| Compound | System | Method | Remark | Result |
|---|---|---|---|---|
| AlN (aluminum nitride) | Sr substituting for Al, charge +2, spin 3/2, about Cs symmetry, nucleus: Al with 4 N at 1.84 to 1.91 Å, 1.91 Å from the atom with the most spin, mean of 4 alike | DD-PBE0 on HSE06 geometries | the ground state is unsure; the sign means little, as η is near 1 | ²⁷Al quadrupolar coupling constant -6.61 MHz |
| sapphire (alumina) | complex formed by Si substituting for Al and N substituting for O, charge +1, spin 1/2, about C1 symmetry, nucleus: Al with 5 O at 1.86 to 1.97 Å and 1 N at 1.93 Å, 1.93 Å from the atom with the most spin | HSE06 hybrid DFT | - | ²⁷Al quadrupolar coupling constant -3.01 MHz; asymmetry of the EFG tensor 0.65; local spin population from Voronoi analysis 0.001 electrons; net s-electron spin within the atom's projector augmented-wave sphere -0.002 electrons; site-projected net spin of p character (PAW sphere) -0.003 electrons; integrated d spin density inside the atomic PAW sphere 0.001 electrons |